compound; symmetry; system; theory; remark; result
anatase cell of 8 TiO₂ units with 1 Ga and 1 Sb occupying Ti positions; -; energetically most favorable arrangement found, stress-free (P4̄2m), referred to the ideal anatase cell with a ≤ b; PBEsol on r2SCAN+rVV10 geometries; not checked against measurements; "mean Born effective charge Z*aa of Sb 4.54 e; average Z*bb(Sb) 4.54 e; mean Born effective charge Z*cc of Sb 5.76 e; mean Born effective charge Z*aa of O -2.91 e; average Z*bb(O) -2.91 e; mean Born effective charge Z*cc of O -2.59 e"
interstitial H in amorphous InGaZnO4 of low density (5.53 g/cm³); -; charge 0, with H bonded to Zn at 1.75 Å, Zn at 1.82 Å, and 2.48 Å from the nearest O; r2SCAN meta-GGA; a learned potential made the glass; Bader charge of H -0.25 e
Hg; R3̄m, #166; r2SCAN-optimized geometry; r2SCAN + spin-orbit coupling + Boltzmann transport with a constant mean free path; "the same calculation in r2SCAN missed its lab check; the lattice has imaginary phonons at 295 K in one or more functionals"; "ordinary RH (B ∥ a, B → 0, 295 K) -0.941 ×10⁻¹⁰ m³/C; low-field ordinary Hall coeff. (295 K, B ∥ c, n-type negative) -0.724 ×10⁻¹⁰ m³/C; orientationally averaged weak-field ordinary Hall coefficient at 295 K -0.869 ×10⁻¹⁰ m³/C"
one Sb adatom on free-standing monolayer 1H-MoS₂ with three vacant S columns around one ring; -; -; RPBE on r2SCAN+rVV10 geometries; "not checked against measurements; leaving the opening costs more"; through-plane migration barrier across the sheet from the landing site 2.23 eV
gas-phase electron-impact dissociative ionization e + SnCl₃(NCO) → SnCl₃⁺ + NCO + 2e; -; -; B2GP-PLYP-D3(BJ)//ωB97X-D3(BJ); not checked against measurements; thermochemical threshold Eth(0 K) 12.27 eV
SiMe3(OEt) adsorbed on bare Mo(110); -; molecular adsorption, coverage 0.89 nm⁻²; vdW-DF2; the same calculation in r2SCAN+rVV10 missed its lab check; E_slab+ads − E_slab − E_ads,free -0.59 eV
hydroxylated monoclinic ZrO₂ (1̄11) surface with a bridging OH density of 4.5 nm⁻²; -; bis(cyclopentadienyl)dimethylhafnium adsorbed, 1.33 nm² surface unit cell, gas-phase pressure of 10 Pa; transition-state theory on rev-vdW-DF2//r2SCAN+rVV10; "not checked against measurements; includes a rearrangement of the surface"; log₁₀ of the equilibrium fractional surface coverage of the undissociated molecule at 250 °C, reactions excluded -6.4
splitting of Ti(HBr)(NH)* into Ti(NH)* + HBr* on the mixed nitrogen/titanium-terminated TiN(100) surface; -; -; harmonic transition-state theory on optB88-vdW//rev-vdW-DF2; "the same calculation in rev-vdW-DF2 missed its lab check on barriers; freeing the products takes more than this barrier; a reactant or product has no intact minimum"; "log₁₀ of the forward rate constant kf (s⁻¹) at 200 °C 8.8; log₁₀ of the forward rate constant kf (s⁻¹) at 300 °C 9.6; log₁₀ of the forward rate constant kf (s⁻¹) at 400 °C 10.2"